| formula | space group | case | functional | isotropic hyperfine interaction with the oxygen-17 nucleus [MHz] | ¹⁷O axial hyperfine parameter b with A∥ = a + 2b [MHz] | oxygen-17 quadrupole coupling constant (QCC) [MHz] | N↑ − N↓ in the atom's Voronoi cell [electrons] |
|---|---|---|---|---|---|---|---|
| alpha-quartz SiO2 | P3221 | C on O's site next to interstitial F, charge 0, spin 1/2, about C1 symmetry, nucleus: O with 2 Si at 1.61 Å, 2.86 Å from the atom with the most spin | PBEsol on HSE06 geometries | -2.79 | -3.71 | -4.77 | 0.022 |